{"formula": "a-In–Ga–Zn–O with cation ratio In:Ga:Zn = 4:1:1", "case": "O atom (bonded to 2 In and 1 Ga; 3.00 Å from the defect) at an O vacancy holding one H (charge +1; as H on metal; the missing O was bonded to 2 In and 1 Ga; nearest metals In at 2.0 Å, In at 2.2 Å, Ga at 2.9 Å, In at 3.3 Å and In at 3.9 Å)", "xc": "HSE06 on r2SCAN geometries", "remark": "such values missed their lab check; a learned potential made the glass; includes a lasting rearrangement of the glass", "¹⁷O QCC (C_Q) [MHz]": 5.16}